Simulation summary

Task: estimate the optB88-vdW on rev-vdW-DF2 geometries result for an ordered monolayer of the thiol C12H26S (R-SH → RS* + ½ H2, R = dodecyl) on (0001) face of bare titanium (packing density 3.85 molecules/nm², 2 per supercell) (remark: not checked against measurements; r2SCAN+rVV10's magnetism here may be an artefact; noisy by about 0.05 eV).
Answer: work function Φ of the uncoated substrate 4.58 eV

Task: estimate the r²SCAN+rVV10 result for the reaction Zr(NMe2)2* + F* + HNMe2(g) → Zr(NMe2)3* + HF(g) at the added Zr atom (originally bonded to 6 F) on β-ZrF4(100) decorated with a single ZrF4 unit (periodic surface cell, 1.54 nm² in area) (remark: not checked against measurements; a state may be metastable).
Answer: energy change on ligand uptake 0.47 eV

Task: estimate the DD-PBE0 on HSE06 geometries result for S_O–V_Si in low quartz (silicon dioxide) (charge -1, spin 1/2, about C1 symmetry, nucleus: O with 2 Si at 1.60 to 1.83 Å, 2.77 Å from the atom with the most spin) (remark: this charge is never the stable one).
Answer: ¹⁷O isotropic hyperfine coupling constant -4.05 MHz, axial component of the ¹⁷O hyperfine tensor, (A∥ − A_iso)/2 -1.89 MHz, ¹⁷O quadrupole coupling constant -6.61 MHz and local spin population from Voronoi analysis 0.013 electrons

Task: estimate the RPBE at r²SCAN's lattice result for Cu_Ga–O_As in zinc-blende gallium(III) arsenide (charge -1, C3v symmetry, local vibrational mode: the only one, 2-fold degenerate).
Answer: harmonic vibrational frequency (64-site supercell, single k-point) 389 cm-1

Q: What does PBEsol give for (Mg, Zr)-codoped w-GaN with Mg on 8.33% and Zr on 8.33% of cation sites ((0001)-oriented film at +2% epitaxial strain, biaxial, one Ga40Mg4Zr4N48 special quasirandom structure, uniform switching through the hexagonal layered (h-BN-type) phase) (remark: the same calculation in r2SCAN+rVV10 missed its lab check; real films switch at far lower fields)?
A: The homogeneous-switching coercive field from the path's steepest slope, forward is 26.6 MV/cm and the intrinsic Ec from the steepest slope of the path (backward) is 26.4 MV/cm.

Task: estimate the harmonic transition-state theory on RPBE//rev-vdW-DF2 result for the reaction TiCp2* → Ti(cyclo[CCHCHCHCH])(Cp)* + H* on Si-terminated TiSi(210) (axes b < c < a) (remark: the surface itself rearranges).
Answer: 200 °C forward rate constant, log10(k/s⁻¹) 11.8, 300 °C forward rate constant, log10(k/s⁻¹) 12.2 and 400 °C forward rate constant, log10(k/s⁻¹) 12.5

Q: What does harmonic transition-state theory on r²SCAN+rVV10//rev-vdW-DF2 give for the reaction AlH3(N(CH3)3)* → AlH3* + N(CH3)3* on Al/Ir-terminated IrAl(110) precovered with 2.9 CH2CHCH2 per nm² (slab area 1.02 × 10⁻¹⁴ cm² per cell) (remark: the same calculation in rev-vdW-DF2 missed its lab check on clean surfaces' barriers; a bond is so stretched that an adsorbate may be little more than its pieces; the barrier may be far too high, as the path may not begin at the reactant's lowest pose; only an estimate, as no saddle converged; may be too fast, as any rise to the separated fragments isn't counted)?
A: The 200 °C forward rate constant, log10(k/s⁻¹) is 4.6, the 300 °C forward rate constant, log10(k/s⁻¹) is 6.2 and the 400 °C forward rate constant, log10(k/s⁻¹) is 7.3.

Q: What does ωB97X-D3(BJ) give for the protolysis WOF4 + HN(CH3)2 → WO(N(CH3)2)F3 + HF (gas phase)?
A: The ΔS‡(298 K, 1 bar) relative to separated reactants on the singlet surface is -158.8 J/(mol K) and the ΔZPE‡ (singlet, relative to separated reactants) is -1.0 kJ mol⁻¹.

Task: estimate the r2SCAN result for interstitial Si near the interface of SiO2 on Si3N4 (2.4 Å into the amorphous Si3N4 from interface 1, bonded to 2 N + 1 O + 1 Si at charge +2, bonded to 2 N + 1 Si at charge -2, Fermi level at the VBM of amorphous Si3N4, against Si) (remark: one site in one model; includes a wider rearrangement of the stack; the defect moves or rebonds away from this site; its depth differs with its charge; not checked against measurements).
Answer: E^f (q = -1) 4.25 eV and E^f (q = -2) 6.94 eV

Q: What does r2SCAN give for an H atom (neighbours In at 1.85 Å (which has 5 O); nearest O at 2.69 and 2.76 Å) at interstitial H (charge -1; as H on metal; nearest metals In at 1.9 Å, In at 2.8 Å, In at 2.8 Å, In at 3.1 Å and In at 3.5 Å) in amorphous form of In2O3 (remark: such values missed their lab check, which had only other elements; a learned potential made the glass; usually not the lowest form at this charge)?
A: The C_Q (e²qQ/h) of ²H is 0.041 MHz and the electric field gradient asymmetry parameter is 0.16.

Q: What does RPBE//r²SCAN+rVV10 give for a neutral O atom on P's site in H:InP(001)-2×2 (1.39 nm² periodic cell with one H atom on every dimer) (remark: r2SCAN+rVV10 missed its lab check; includes a rearrangement of the surface; the dopant has lost some of that site's bonds)?
A: The segregation energy from the ninth atomic layer to the top atomic layer (a covered site) (negative if favourable) is -0.82 eV.

Task: estimate the PW6B95-D3(BJ)//ωB97X-D3(BJ) result for the product complex of the gas-phase ligand exchange MoH3Cl2 + SiH4 → MoH4Cl + SiH3Cl (doublet) (remark: not checked against measurements).
Answer: ΔH(298 K) relative to separated reactants -10.9 kJ mol⁻¹

Q: What does rev-vdW-DF2 give for the transition state for diffusion of O into the TiN(100) surface (θ_O = 1.4 atoms/nm², between the lowest surface minimum and the lowest subsurface minimum at depth ≤ 2.15 Å)?
A: The maximum displacement of the host atoms is 1.41 Å and the host-lattice distortion energy E_dist is 2.91 eV.

Task: estimate the HSE06 on r²SCAN geometries result for a Ga atom (bonded to 4 O; to 5 O without the defect; 2.42 Å from the defect) at an O vacancy (charge 0; the missing O was bonded to 2 In and 2 Ga; nearest metals Ga at 1.8 Å, In at 1.9 Å, Ga at 2.4 Å, In at 2.6 Å and Ga at 3.4 Å) in a-InGaZnO4 at a low density of 5.53 g/cm³ (remark: such values missed their lab check; a learned potential made the glass).
Answer: quadrupole interaction constant C_Q of the ⁷¹Ga nucleus -21.2 MHz

Task: estimate the PBEsol result for the band of the N-H stretch of weakly hydrogen-bonded NH bonded to two Si (3 modes per cell) at the reacting site before the step N-H* + HfI4 → N-HfI3* + HI on β-Si3N4(0001) functionalized with NH2 at 6.0/nm² and NH at 6.0/nm² (computational cell 1.5 nm² in area) (remark: such values missed their lab check in r2SCAN+rVV10).
Answer: intensity-weighted harmonic frequency ΣI_iω_i/ΣI_i 3161 cm-1

Task: estimate the PBEsol result for the band of the O-H stretch of hydrogen-bonded OH bonded to two Al and Hf (the lower in wavenumber of 2 such; one mode per cell) at the reacting site after the step O-H* + Hf(OMe)4 → O-Hf(OMe)3* + MeOH on OH-terminated α-Al2O3(0001) with 15.3 bridging OH nm⁻² (computational cell 1.4 nm² in area) (remark: the product may have lower forms).
Answer: mean length of the bonds involved in the stretch 0.987 Å

Task: estimate the RPBE-D3//r²SCAN+rVV10 result for MeOH adsorbed on 4H-SiC(000-1), with one H on each top C atom (coverage 1.02 per nm², intact) (remark: not checked against measurements).
Answer: adsorbate binding energy Eb (more negative = stronger binding) -0.28 eV

Task: estimate the r²SCAN on HSE06 geometries result for B_Al–C_N in w-aluminium nitride (charge 0, spin 1/2, about C1 symmetry, nucleus: N with 4 Al at 1.89 to 1.91 Å, 3.03 Å from the atom with the most spin) (remark: in a test radical the isotropic part was over 25% off the all-electron value).
Answer: ¹⁴N isotropic hyperfine coupling constant 8.12 MHz and nitrogen-14 anisotropic hyperfine parameter (A∥ − a)/2 2.98 MHz

Q: What does r²SCAN with half a core hole give for an O atom (neighbours Ga at 1.82 Å (which has 4 O), Zn at 1.91 Å (4 O), In at 2.13 Å (6 O)) in a-InGaZnO (In:Ga:Zn = 3:1:2) (quenched, defect-free, sample ID 7, 1 eV broadening applied, energy calibrant: measured ZnO peak) (remark: such values missed their lab check; a learned potential made the glass)?
A: The O K-edge XANES onset energy at σ = 0.25 Mb is 532.11 eV, the intensity-weighted mean energy of the O K-edge absorption (528–548 eV) is 538.79 eV, the O K-edge XANES peak energy (peak 1 of 2) is 534.6 eV and the O K-edge NEXAFS peak energy (2nd peak out of 2) is 536.9 eV.

Task: estimate the rev-vdW-DF2 result for the bond-breaking step AlH(CH3)2Cl* → AlH(CH3)Cl* + CH3* on the Al/Cu-terminated (101) slab of θ-CuAl2 (remark: the barrier may be far too high, as the path may not begin at the reactant's lowest pose).
Answer: Al–C distance in the transition state, breaking bond 2.64 Å, imaginary frequency of the transition state (magnitude, rigid slab) 140 cm-1, net Bader charge of the adsorbate at the transition state -0.95 e and ZPE correction to Ea,fwd 0.03 eV

Q: What does LAK on r²SCAN geometries give for an In atom (bonded to 6 O; 3.97 Å from the defect) at interstitial H (charge +1; as a hydroxyl; nearest metals Zn at 2.5 Å, In at 2.6 Å, In at 2.6 Å, In at 3.0 Å and Zn at 3.2 Å) in a-InZnO (In:Zn = 5:1) (remark: such values missed their lab check, which had only other elements; a learned potential made the glass)?
A: The C_Q(¹¹⁵In) is 141 MHz.

Q: What does PBEsol give for the band of the antisymmetric Hf-N stretch of N bonded to two C and Hf (mixed with the rock of CH3 bonded to C; one mode per cell) at the reacting site after the step Si-H* + Hf(NEtMe)4 → Si-Hf(NEtMe)3* + HNEtMe on Si0.5Ge0.5(100)-(2×1), with one H on each dimer atom (1.2 nm² cell) (remark: one random arrangement of the alloy; the product may have lower forms)?
A: The mean length of the bonds involved in the stretch is 2.006 Å.

Task: estimate the B3LYP-D4/C-PCM result for the intermediate in the aqueous oxidation of the Si-H bond of Si(SiH3)(OH)2-H (a cluster model of silicon) by H2O2 with F⁻ (3 further explicit waters, etchant at 1 mol/L, its parts already together, multistep oxidation; at this point: adduct).
Answer: silicon–hydrogen separation along the bond to the leaving group 1.483 Å

Task: estimate the HSE06 result for an O atom (bonded to 1 H at 1.01 Å, 2 In at 2.13 to 2.30 Å and 1 Hf at 2.49 Å; bonded to the added H; 1.1 Å into the amorphous InGaZnO4 from the interface) at Hf on Ga's site with added H (charge +2; 2.3 Å into the amorphous InGaZnO4 from the interface) in a stack of amorphous HfO2 on an amorphous InGaZnO4 substrate (remark: one small model of the interface; includes a wider rearrangement of the stack).
Answer: net charge on O from ground-state IAO population analysis -0.79 e